{"compound": "Al", "space_group": "Fm-3m, cubic", "system": "single B-step kink (close-packed step, triangular microfacet) on (111), unreconstructed, from the vicinal (9 11 5) surface with kinks 7.1 Å apart and terraces 8.2 Å wide", "method": "r2SCAN+rVV10 on rescaled PBEsol geometries", "remark": "this method missed its lab check; not converged with the slab's thickness or the k-mesh", "kink creation energy [meV]": 107, "average distance between independent, thermally generated kinks as estimated at 25 °C [nm]": 9.6, "average distance between independent, thermally generated kinks as estimated at 200 °C [nm]": 2.3, "average distance between independent, thermally generated kinks as estimated at 400 °C [nm]": 1.2}
{"compound": "Pt", "space_group": "Fm-3m, cubic", "system": "single B-step kink (close-packed step, triangular microfacet) on (111), unreconstructed, from the vicinal (17 19 9) surface with kinks 12.5 Å apart and terraces 8.0 Å wide", "method": "LDA on rescaled PBEsol geometries", "remark": "the same calculation in r2SCAN+rVV10 missed its lab check; not converged with the slab's thickness or the k-mesh", "kink creation energy [meV]": 321, "average distance between independent, thermally generated kinks as estimated at 25 °C [nm]": 36000, "average distance between independent, thermally generated kinks as estimated at 200 °C [nm]": 360, "average distance between independent, thermally generated kinks as estimated at 400 °C [nm]": 35}